Calculated properties

| Compound | System | Method | Remark | Solution energy (taking up bixbyite Y2O3 and H2O and giving off monoclinic HfO2) [eV per Y] | Change on doping in the vacuum-level step (face near the dopants minus far face) [eV] |
|---|---|---|---|---|---|
| a free-standing (-111) film of 6 cation layers cut from monoclinic (P21/c) HfO2 | bare, doped with 1 Y for Hf and 1 interstitial H per 44 Å² cell, dopants in the second cation layer | PBEsol on r2SCAN+rVV10 geometries | not checked against measurements | 0.145 | 0.06 |